r2SCAN meta-GGA gives LaRhGa in Pnma a magnetic moment of 0.00 μB per atom.

r2SCAN meta-GGA gives the (30-31) face of HfRuP in P-62m a surface energy of 2.07 J/m².

r2SCAN meta-GGA gives SnClF in P4/nmm a magnetic moment of 0.00 μB per atom.

VASP (HSE06 on PBE+U geometries) predicts that 10-nm-thick Ba-doped Al9Ga8In19N36 has a level above the valence edge of 1.210 eV, a barrier to electron capture of 0.0219 eV, a log10 of the SRH lifetime of -9.56 s and a log10 of the internal quantum efficiency at 10 A/cm² of -1.27 %.

r2SCAN+rVV10 gives KBaSb in P63/mmc a formation energy of -1.03 eV per atom.

HSE06+D3 predicts that chalcopyrite ZnSiAs2 has a theoretical least direct gap of 1.70 eV, a density of 4.86 g/cm³ and an energy above competing phases of -101 meV/atom. In experiments on ZnSiAs2 (I-42d), the smallest direct gap is 2.12 eV (300 K, reflectance spectra) and the density is 4.715 g/cm³ (chalcopyrite, X-ray).

r2SCAN meta-GGA predicts that Hf5Cd2Sn3B6 in P3m1 has a density of 10.13 g/cm³, an energy above competing phases of 48 meV/atom, a cohesive energy of 5.71 eV/atom and a states at Fermi level of 0.21 per eV per atom.

r2SCAN meta-GGA gives MgCoGe in P4/nmm (remark: the magnetic order is undecided) a largest atomic moment of 0.36 μB, a magnetisation of 0.00 T, a size of the spin polarisation at Fermi level of 0.0 % and a lead of parallel spins over the best other order of -1 meV per magnetic atom.

r2SCAN meta-GGA predicts that RaPdTl in C2/m has a magnetic moment of 0.00 μB per atom.

r2SCAN meta-GGA gives Si: silicon with 2 Al and 1 As added, and 1 Si removed, in charge state +2, structure 4e5c76 an energy from the start of -0.87 eV.

the study of doping limits (r2SCAN, against HSE06's band edges) gives Mg3BN3 in P4/mmm a p-type doping limit above the valence-band top of 0.10 eV and a n-type doping limit below the conduction-band bottom of -0.79 eV.

GGA-PBE gives the (100) face of La3InC in Pm-3m a surface energy of 0.68 J/m².

GGA-PBE gives the TiN/1.2 nm HfO2/0.5 nm SiO2 gate stack whose O layer contains 2 C and 1 N a work of separation of 8.23 J/m².

GGA-PBE gives the (10-11) face of CaAuAs in P63/mmc a work function of 3.19 eV.

a learned potential, which relaxed it where DFT didn't predicts that CoSn2TaS8 in Pm has a volume, as a learned potential alone relaxes it of 20.22 Å³ per atom, a formation energy, as a learned potential alone relaxes it of -0.651 eV per atom and an energy above rivals, as a learned potential alone relaxes it of 37 meV per atom.

r2SCAN+rVV10 gives the (0001) face of K3Ag3As2 in R-3m an ionisation energy by the slab's functional of 2.63 eV and an electron affinity by the slab's functional of 1.34 eV.

a learned potential, on a structure that the potential relaxed and DFT didn't gives Ca4MgO5 in C2/m a volume by a learned potential, on a structure that it relaxed and DFT didn't of 12.86 Å³ per atom, a formation energy by a learned potential, on a structure that it relaxed and DFT didn't of -3.195 eV per atom and an energy above rivals by a learned potential, on a structure that it relaxed and DFT didn't of 68 meV per atom.

r2SCAN+rVV10 predicts that WOSe3 in P2/c has a formation energy of -0.74 eV per atom.

GGA-PBE gives CaSb2 in P21/m a volume of 28.8 Å³ per atom.

VASP (PBEsol with hybrid band edges) predicts that MoS2 with 15% WS2, doped with 10^17.95 cm⁻³ P, grown at 650 °C with anion share 0.67 (remark: in holes, at the solubility limit) has a log10 of the doping limit per cm³ of 15.81.

r2SCAN meta-GGA gives RbCaBi2O6 in Pmc21 a formation energy of -1.61 eV per atom.

r2SCAN meta-GGA gives Ir4In3GeB2 in C2 a density of 12.94 g/cm³, a cohesive energy of 5.41 eV/atom and a states at Fermi level of 0.298 per eV per atom.

r2SCAN+rVV10 predicts that Sr2InN in Pm has a formation energy of -0.64 eV per atom.

HSE06 hybrid DFT predicts that LuO(OH) in Pmn21 has a theoretical least direct gap of 6.30 eV.